Task: estimate the PET-OMAD-S (machine-learned potential) result for HfO8Si2Sn (#3) (+2% biaxial strain in the (010) plane).
Answer: atomic volume 11 Å³ per atom

Q: What does HSE06@PBE give for W2MoO9 (Cmmm) (-2.25% uniaxial strain along [010])?
A: The calculated direct band gap is 2.611 eV.

Task: estimate the DFT-PBE result for B2NP (R3m) (+1% biaxial strain in the (0001) plane).
Answer: εzz (z normal to the (0001) plane) -0.233 %

Q: What does DFT-PBEsol give for O4TiW (#65) (+2% biaxial strain in the (010) plane)?
A: The maximum first-shell bond length around oxygen is 2.021 Å and the εzz (z normal to the (010) plane) is -0.854 %.

Q: What does MACE-MPA-0 (machine-learned potential) give for GeO8Sc4 (#12) (remark: without LO-TO splitting)?
A: The highest optical phonon frequency at Γ is 666 cm^-1.

Q: What does MACE-MPA-0 (machine-learned potential) give for Mn3O7P (#160)?
A: The GH is 14.33 GPa, the VRH Young's modulus is 41.31 GPa, the C11 is 138.3 GPa, the C12 is 103.2 GPa, the C13 is 96.79 GPa and the C33 is 212.4 GPa.

Task: estimate the PET-OMat-S (machine-learned potential) result for CeCsO2 (#123) (-1% uniaxial strain along [001]).
Answer: atomic volume 23 Å³ per atom

Q: What does DFT (LDA) give for antiperovskite Ca3OSn (+6.75% shear strain between [001] and [110])?
A: The energy difference ΔE with respect to the unstrained lattice is 17.12 meV per atom and the shear component of the stress tensor is 3.908 GPa.